amorphous-phase Ni60Al15N25, melt-quenched, spin-polarised run started ferromagnetic by GGA-PBEsol (remark: some light atoms bonded to each other; a learned potential made the glass) -> typical distance from Al to the nearest Al 2.98 Å, typical distance from Al to the nearest N 1.90 Å, typical distance from Al to the nearest Ni 2.40 Å, typical distance from N to the nearest N 2.91 Å, typical distance from N to the nearest Ni 1.83 Å, typical distance from Ni to the nearest Ni 2.41 Å